Simulation summary

formula & symmetry & system & theory & remark & result \\
\hline
amorphous SiO2 with 4.1 OH per nm² & - & MoO2Cl2 adsorbed on a full inhibitor layer of pivalic acid (bound by tBuCOOH + OH* → C5H9O2* + H2O; 2.8 per nm²), 1.45 nm² cell & transition-state theory on ωB97M-V//r²SCAN+rVV10 & not checked against measurements; one patch of a glass that a learned potential made; the slab has a lower form; with estimated vibrations & activation energy for molecular desorption from the Arrhenius equation at 400 °C 0.70 eV; log10(k_des/s⁻¹) for molecular desorption at 250 °C 11.0; log10(k_des/s⁻¹) for molecular desorption at 400 °C 12.5 \\
unsupported c-HfO2(111) film (P-43m, 5 cation layers) & - & at -4.5% biaxial strain, bare, held to its symmetry & r²SCAN+rVV10 & not checked against measurements; keeps its phase only while its symmetry is held & mean cation–O bond length for 3-coordinate O on the positively polarized surface 2.14 Å; average Bader charge on O atoms bonded to 3 cations at the positively polarized surface -1.33 e; mean cation–O bond length for 4-coordinate O on the positively polarized surface 2.16 Å; average Bader charge on O atoms bonded to 4 cations at the positively polarized surface -1.34 e \\
Si(110) slab with every first-layer Si singly terminated by H & - & Cl atom (in ClMoO2; bonded to Mo) of the adsorbed product of the step Si-H* + MoO2Cl2 → Si-MoO2Cl* + HCl, coverage 0.80 × 10¹⁴ cm⁻² & r²SCAN+rVV10 & the product may have lower forms & r(Cl-Mo) 2.26 Å; vertical offset Δz from the highest non-H atom of the pre-adsorption surface 3.7 Å \\
decomposition of Ru(CO)4(g) into Ru(s) and 4 CO(g) & - & - & optB88-vdW//rev-vdW-DF2 & this method missed its lab check, putting depositions too far uphill & reaction energy from total electronic energies 1.95 eV; ΔG_rxn (200 °C, each gas at 1 bar) -0.17 eV; ΔG_rxn (300 °C, each gas at 1 bar) -0.57 eV; ΔG_rxn (400 °C, each gas at 1 bar) -0.96 eV \\
amorphous Si3N4, surface groups: 4.3 NH2/nm² + 4.3 NH/nm² & - & reaction N-H* + HfCl4 → N-HfCl3* + HCl at a full inhibitor layer of acetic acid (bound by AcOH + NH2* → C2H3O2* + NH3; 4.3 per nm²), A = 1.16 nm² per cell & HSE06-D3(BJ)//r²SCAN+rVV10 & not checked against measurements; its edge-sharing tetrahedra may be unusually reactive; one patch of a glass that a learned potential made; the slab has a lower form & saddle-point energy relative to the isolated reactants 0.30 eV; activation barrier from the adsorbed state 2.12 eV; change in transition-state energy on inhibition, inhibited minus uninhibited, most favourable site on each surface 1.80 eV; reaction energy before product desorption, relative to the separated reactants 0.25 eV; ΔEr for non-interacting reactants going to non-interacting products 0.27 eV \\
HfSiO4 & I41/amd & vacancy of Si next to interstitial H, charge -3, atom: Hf with 8 O at 2.01 to 2.59 Å, 2.7 Å from the defect & r²SCAN ΔSCF & such values missed their lab check, which had only other elements; the frozen core may make Hf's shifts 10 to 20% too large & ΔEB(Hf 4f) relative to the perfect crystal -1.70 eV; initial-state Hf 4f binding-energy shift with respect to the pristine crystal -1.70 eV; final-state relaxation contribution to the Hf 4f BE shift from the perfect-lattice value 0.00 eV \\
surface decomposition of Al(C2H5)Cl* to Al(C2H5)* + Cl* on the Al termination of θ-CuAl2(001) & - & - & rev-vdW-DF2 & this method puts whole depositions too far uphill & reaction energy at infinite separation of the adsorbed species 0.23 eV \\
GaN (P63mc) with Te on 2.08% of the N sites (9.2×10²⁰ cm⁻³) & - & periodic array of neutral dopants, at the undoped r2SCAN lattice, no spin-orbit coupling & r2SCAN & the same calculation in HSE06 missed its lab check & rigid-band optical mass m*_opt along c of the undoped crystal at matched electron density 0.389 m_e; conductivity effective mass perpendicular to c (pristine host, rigid-band model, same electron density) 0.437 m_e \\